| Formula | Space group | Case | Functional | Shear modulus [GPa] | Young's modulus [GPa] |
|---|---|---|---|---|---|
| hexagonal GdSc2B6 | P6/mmm | - | r2SCAN | 178 | 403 |
| orthorhombic TlBiF6 | Amm2 | - | r2SCAN | 30 | 83 |
| tetragonal Ra2WMoO6 | I4/mmm | - | r²SCAN+U | 93 | 234 |
| alpha-diplatinum silicide | - | - | r2SCAN | 75 | 203 |
| B2 HfRh | - | - | r2SCAN | 20 | 58 |
| tetragonal Hf3Si2 | P4/mbm | - | PBE | 95.3 | 234 |
| ThCr2Si2-type LaCo2Si2 | - | - | r2SCAN | 82 | 201 |
| orthorhombic MoAlSi | Fdd2 | - | r2SCAN | 115 | 287 |
| hexagonal ScWIr2B2 | P-62m | - | r2SCAN | 160.9 | 406 |
| hexagonal W3MoC4 | P-6m2 | - | PBE | 268 | 650 |
| hexagonal VMo2C3 | P63/mmc | - | PBE | 215 | 529 |
| orthorhombic Hg3Br5Cl | Cmc21 | - | r²SCAN+rVV10 | 6 | 15 |
| tetragonal LiAlSi2N4 | I-4 | - | r2SCAN | 133.7 | 329 |
| YScIn | Pnma | no spin | r2SCAN | 29 | 75 |
| rhombohedral potassium magnesium carbonate | R-3m | - | r2SCAN | 28 | 73 |
| hexagonal GdMgPt | P-62m | - | r2SCAN | 27 | 74 |
| tetragonal Mg2IrPt2Al | P4mm | - | r2SCAN | 78.2 | 202 |
| hexagonal LiBeSb | P63mc | - | r2SCAN | 50.6 | 118 |
| CrB-type ThRh | - | - | r2SCAN | 22 | 63 |
| orthorhombic CrNiSi | Pnma | no spin | r2SCAN | 85 | 228 |
| tetragonal K3Ir2O7 | I4/mmm | - | r2SCAN | 50 | 129 |
| tetragonal CsRu2As2 | I4/mmm | - | r2SCAN | 23 | 59 |
| orthorhombic PdBi | Cmcm | - | r2SCAN | 23 | 65 |
| orthorhombic NiBeSi | Pnma | no spin | r2SCAN | 97 | 246 |
| trigonal NaCaYF6 | P3 | - | r2SCAN | 49 | 124 |
| CaSiB3 | P4/mbm | - | r2SCAN | 81 | 200 |
| tetragonal LaIr2P2 | P4/nmm | - | r2SCAN | 90 | 233 |
| hexagonal Gd6MnBi2 | P-62m | - | r2SCAN | 31 | 78 |
| RbCuSb2Te4 | Cmcm | - | r²SCAN+rVV10 | 13.7 | 36.3 |
| cubic Pd3TlH | Pm-3m | - | r2SCAN | 51 | 137 |
| tetragonal Li2ZnO2 | P-4m2 | - | r2SCAN | 68 | 169 |
| W4P | P-4m2 | - | r2SCAN | 141 | 364 |